{"formula": "amorphous InGaZnO4 of low density (4.75 g/cm³)", "case": "In atom (bonded to 6 O; to 5 O without the defect; 2.57 Å from the defect) at interstitial H (charge +1; as a hydroxyl; nearest metals In at 2.6 Å, In at 2.6 Å, Ga at 2.8 Å, Zn at 3.4 Å and In at 3.5 Å)", "xc": "DFT-r2SCAN", "remark": "not checked against measurements; a learned potential made the glass; without the cell's charged background, about 0.2 eV higher per unit of positive charge; with the core hole its sign may differ", "initial-state contribution to the In 1s binding energy shift from the average over In atoms in the defect-free film [eV]": -0.34, "ΔEB(In 1s, initial state) with respect to the same site in the defect-free cell [eV]": -0.18}
{"formula": "amorphous indium gallium zinc oxide with an atomic ratio of In:Ga:Zn = 10:1:1", "case": "In atom (bonded to 6 O; 2.67 Å from the defect) at interstitial H (charge +1; as a hydroxyl; nearest metals In at 2.6 Å, In at 2.7 Å, In at 2.7 Å, Ga at 2.9 Å and In at 3.0 Å)", "xc": "DFT-r2SCAN", "remark": "not checked against measurements; a learned potential made the glass; without the cell's charged background, about 0.2 eV higher per unit of positive charge; with the core hole its sign may differ", "initial-state contribution to the In 1s binding energy shift from the average over In atoms in the defect-free film [eV]": -0.23, "ΔEB(In 1s, initial state) with respect to the same site in the defect-free cell [eV]": 0.12}
{"formula": "amorphous indium gallium zinc oxide with an atomic ratio of In:Ga:Zn = 2:1:1", "case": "In atom (bonded to 5 O; 3.96 Å from the defect) at an O vacancy holding one H (charge +1; as H on metal; the missing O was bonded to 1 In, 1 Ga and 1 Zn; nearest metals Ga at 1.8 Å, In at 2.3 Å, Zn at 2.6 Å, Ga at 3.3 Å and Zn at 3.5 Å)", "xc": "DFT-r2SCAN", "remark": "not checked against measurements; a learned potential made the glass; without the cell's charged background, about 0.2 eV higher per unit of positive charge; with the core hole its sign may differ", "initial-state contribution to the In 1s binding energy shift from the average over In atoms in the defect-free film [eV]": 0.07, "ΔEB(In 1s, initial state) with respect to the same site in the defect-free cell [eV]": 0.07}
{"formula": "amorphous indium gallium zinc oxide with an atomic ratio of In:Ga:Zn = 5:1:3", "case": "In atom (bonded to 5 O; to 6 O without the defect; 3.66 Å from the defect) at interstitial H (charge -1; as H on metal; nearest metals In at 1.8 Å, Ga at 2.0 Å, Ga at 2.6 Å, Zn at 2.8 Å and In at 3.4 Å)", "xc": "DFT-r2SCAN", "remark": "not checked against measurements; a learned potential made the glass; usually not the lowest form at this charge; without the cell's charged background, about 0.2 eV higher per unit of positive charge; with the core hole its sign may differ", "initial-state contribution to the In 1s binding energy shift from the average over In atoms in the defect-free film [eV]": -0.11, "ΔEB(In 1s, initial state) with respect to the same site in the defect-free cell [eV]": -0.17}